{"formula": "Cu2CdZnO4", "sg": "Cm", "xc": "PET-OMat-S (machine-learned potential)", "wavenumber of the lowest-lying optical phonon at the Brillouin zone centre (negative if imaginary) [1/cm]": 55.08}
{"formula": "Ge9Si5", "sg": "R3m", "case": "-1.6% biaxial strain in the (0001) plane", "xc": "DFT-PBE", "cell volume per atom [Å3/atom]": 22.0}
{"formula": "HfAl6SrO12", "sg": "C2, No. 5", "case": "under biaxial strain of +0.75% in the (001) plane", "xc": "DFT-PBE", "cell volume per atom [Å3/atom]": 12.9}
{"formula": "gamma-Ni", "xc": "MACE-MPA-0 (machine-learned potential)", "Voigt–Reuss–Hill shear modulus [GPa]": 94.93, "E_Hill [GPa]": 248.4, "stiffness matrix element C11 [GPa]": 290.1, "stiffness matrix element C12 [GPa]": 179.1, "stiffness matrix element C44 [GPa]": 136.0, "experiment": "shear modulus = 77 GPa, Young's modulus = 214 GPa (fcc), C11 = 245 GPa (fcc), C12 = 153 GPa (fcc), C44 = 124.7 GPa (cubic, single crystal, 298 K)"}
{"formula": "Zr2La2O7 pyrochlore", "xc": "hybrid DFT (HSE06)", "theoretical direct band gap [eV]": 5.532}
{"formula": "SnSiO4", "sg": "Pc", "case": "+2% biaxial strain in the (001) plane", "xc": "TPSS", "cell volume per atom [Å3/atom]": 16.7}
{"formula": "Mo7CrN8", "sg": "P3m1, No. 156", "xc": "LAK", "density of states within about 0.4 eV of the Fermi energy [states/eV per atom]": 0.397}
{"formula": "VTiGe4", "sg": "F222, No. 22", "xc": "DFT-PBE", "formation energy from the elements [eV atom⁻¹]": -0.28}
{"formula": "TiSi2C3", "sg": "P3m1, No. 156", "xc": "PET-OMAD-S (machine-learned potential)", "remark": "doubtful: it includes the strain energy of another functional's geometry", "formation energy from the elements [eV atom⁻¹]": 0.37}
{"formula": "PtCo2Ge", "sg": "Fm-3m, No. 225", "xc": "SevenNet-l3i5 (machine-learned potential)", "formation energy from the elements [eV atom⁻¹]": -0.09}
{"formula": "SnZnPAs", "sg": "I2_12_12_1, No. 24", "case": "uniaxial [001] strain of -0.75%", "xc": "DFT-PBEsol", "theoretical direct band gap [eV]": 0.352}
{"formula": "HfSe2", "case": "ultrathin sheet", "xc": "DFT-PBEsol", "wavenumber of the lowest-lying optical phonon at the Brillouin zone centre (negative if imaginary) [1/cm]": 98.99}